Calculated properties

[vdW-DF-cx] Br6 K1 V2 in P-31m, spins ferromagnetic: net magnetic moment μ = 0.56 Bohr magnetons per atom
[GGA-PBEsol] tetragonal LaVO4 in I41/amd: conduction-band effective mass = 1.19 mₑ
[WC] Ce1 Pt1 in Pm-3m: net magnetic moment μ = 0.01 Bohr magnetons per atom
[GGA-PBEsol] Co7 Ge6 Zr4 in Im-3m: electronic density of states near the Fermi level (within about 0.4 eV) = 0.555 states/eV per atom
[evGW0@r²SCAN] In7GaSe4S4 in P3m1, +1.5% biaxial strain in the (0001) plane: calculated E_gap = 1.26 eV
[PET-OMat-S (machine-learned potential)] Fe2 O5 Y2 in P42/m: elastic stiffness constant C11 = 178.7 GPa, elastic stiffness constant C12 = 68.53 GPa, elastic stiffness constant C13 = 59.36 GPa, elastic stiffness constant C33 = 330.4 GPa, elastic stiffness constant C44 = -8.94 GPa
[GGA-PBEsol] ZrMoSi in P-62m (remark: without LO-TO splitting): ω_max(Γ) = 407 cm⁻¹
[GGA-PBEsol] Bi2 Pb1 S4 in Cmcm: median optical transition energy E_med = 2.815 eV